First-principles data

Compound & Symmetry & Case & Functional & Result \\
\hline
SnIn2AgAu4 & Pmm2 & -0.75% uniaxial strain along [100] & r²SCAN & d_max from Ag to its first coordination shell 3.036 Å; mean transverse strain ε_trans 0.243 % \\
ordered CsAg2Cl2I0.5Br0.5 & Pm & -2.4% uniaxial strain along [001] & PBEsol & d_max from Ag to its first coordination shell 2.914 Å; mean transverse strain ε_trans 0.637 % \\
SnCuAg2 & Pmm2 & +1% biaxial strain in the (010) plane & PBE & d_max from Ag to its first coordination shell 3.047 Å; perpendicular strain ε⊥ along the (010) normal -1.071 % \\
Ag5CuIn2 & Pmm2 & - & PBE & d_max from Ag to its first coordination shell 3.039 Å \\
SnPdAg2 & Pm & -0.8% uniaxial strain along [100] & PBE & d_max from Ag to its first coordination shell 3.119 Å; mean transverse strain ε_trans 0.292 % \\
Cu4Ag & C2/m & +1% biaxial strain in the (100) plane & r²SCAN & d_max from Ag to its first coordination shell 2.707 Å; perpendicular strain ε⊥ along the (100) normal -1.488 % \\
K4Ag2AsBi & Amm2 & -1.5% biaxial strain in the (001) plane & PBEsol & d_max from Ag to its first coordination shell 3.110 Å; perpendicular strain ε⊥ along the (001) normal 1.157 % \\
CdAg7 & Cmmm & -2% biaxial strain in the (010) plane & PBEsol & d_max from Ag to its first coordination shell 2.904 Å; perpendicular strain ε⊥ along the (010) normal 2.654 % \\
TaW3Ag & Cm & at 5 GPa & r²SCAN & d_max from Ag to its first coordination shell 3.212 Å; volume strain εV -1.947 % \\
La2Ag3Cu3Al4 & Amm2 & +1.6% uniaxial strain along [010] & r²SCAN & d_max from Ag to its first coordination shell 3.221 Å; mean transverse strain ε_trans -0.452 % \\
Al4Cu2NiAg & Pmmm & +1.5% biaxial strain in the (001) plane & PBE & d_max from Ag to its first coordination shell 3.086 Å; perpendicular strain ε⊥ along the (001) normal -2.046 % \\
SnAg2BaSe4 & I222 & +1.5% uniaxial strain along [001] & PBE & d_max from Ag to its first coordination shell 2.565 Å; mean transverse strain ε_trans -0.452 % \\
CoAu2Ag & Pmm2 & +1.5% biaxial strain in the (001) plane & PBE & d_max from Ag to its first coordination shell 2.893 Å; perpendicular strain ε⊥ along the (001) normal -2.112 % \\
AlAg & Cmmm & - & r²SCAN & d_max from Ag to its first coordination shell 2.906 Å \\
Au6AgRbS4 & Cm & -1% uniaxial strain along [010] & PBE & d_max from Ag to its first coordination shell 2.861 Å; mean transverse strain ε_trans 0.235 % \\
Cu2AgCo5 & Pm & -0.8% biaxial strain in the (100) plane & PBE & d_max from Ag to its first coordination shell 2.625 Å; perpendicular strain ε⊥ along the (100) normal 0.786 % \\
Ir2Ag3LiO6 & C2/m & -3% uniaxial strain along [010] & PBE & d_max from Ag to its first coordination shell 2.137 Å; mean transverse strain ε_trans 0.840 % \\
Sn2Cu2Au3Ag & Pm & +1.5% biaxial strain in the (001) plane & PBE & d_max from Ag to its first coordination shell 3.057 Å; perpendicular strain ε⊥ along the (001) normal -2.376 % \\
Sn3Ag12Sb & Pmm2 & -4.5% uniaxial strain along [100] & r²SCAN & d_max from Ag to its first coordination shell 3.193 Å; mean transverse strain ε_trans 1.892 % \\
BiGaAg3Ni3 & Pmm2 & at 2.5 GPa & PBEsol & d_max from Ag to its first coordination shell 2.968 Å; volume strain εV -2.552 % \\
AgLiP2S6 & C2 & -1.5% biaxial strain in the (010) plane & PBEsol & d_max from Ag to its first coordination shell 2.590 Å; perpendicular strain ε⊥ along the (010) normal 1.641 % \\
CrAgO2 & C2/m & -3% biaxial strain in the (100) plane & PBEsol & d_max from Ag to its first coordination shell 2.075 Å; perpendicular strain ε⊥ along the (100) normal 3.258 % \\
Ag2S & Cmcm & -0.5% biaxial strain in the (001) plane & PBEsol & d_max from Ag to its first coordination shell 2.624 Å; perpendicular strain ε⊥ along the (001) normal 0.953 % \\
Sn2AlAgNa4 & C2/m & +2% uniaxial strain along [001] & PBEsol & d_max from Ag to its first coordination shell 2.832 Å; mean transverse strain ε_trans -0.475 % \\